Simulation summary

When a (100)-oriented BiBa2F2 surface (I4/mmm) is calculated with r²SCAN+rVV10, the vacuum work function is 2.39 eV.
When a (221)-oriented PtNiFe2 surface (P4/mmm) is calculated with r2SCAN, the vacuum work function is 4.55 eV.